Al4S4TeSe (Cm); r²SCAN+D3(BJ); ΔH<sub>f</sub> -1.06 eV atom⁻¹
Ga6 La2 Pt1 Rh1 (Amm2); optPBE-vdW (remark: doubtful: it includes the strain energy of another functional's geometry); ΔH<sub>f</sub> -0.74 eV atom⁻¹